Calculated properties

compound	case	theory	remark	Gibbs energy of the product complex relative to the separated reactants (25 °C) [kJ/mol]
the aqueous cleavage of the Si-N bond of Si(NHSiH3)2F-NHSiH3 (a cluster model of silicon nitride) by HF with H3O⁺	3 further explicit waters, etchant at 1 mol/L, its parts already together, associative path	LC-ωPBE-D3(BJ)/SMD//B3LYP-D4	this method missed its lab check	-69.6
HF2⁻-induced Si–Si cleavage of Si(SiH3)(OH)F-SiH3 in water (cluster model for Si)	3 extra explicit H2O, [etchant] = 1 M, associative pathway	ωB97M-V/SMD//B3LYP-D4	this method missed its lab check	-134.0
aqueous cleavage of the Si-O bond of SiF2-O in the ring SiF2O(SiH2O)3 (a cluster model of SiO2) by water (helped by H3PO4)	3 extra explicit H2O, [etchant] = 1 M, associative pathway	r2SCAN-D4/SMD//B3LYP-D4	this method missed its lab check	21.6
breaking of the Ge-O bond in a cluster model of GeO2, GeCl3-OGeH3, on reaction with H3PO4 in the aqueous phase	3 extra explicit H2O, [etchant] = 1 M, associative pathway	ωB97M-V/C-PCM//B3LYP-D4	this method missed its lab check	32.0